Calculated properties

Compound & Space group & Theory & Remark & Mixing energy relative to AgBiOS and AgSbOS in the P4/nmm structure [meV atom⁻¹] \\
\hline
Ag$_2$BiSbO$_2$S$_2$ & Imma & HSE06+D3 & doubtful: the cell and its end members may not have kept one structure & -15.10 \\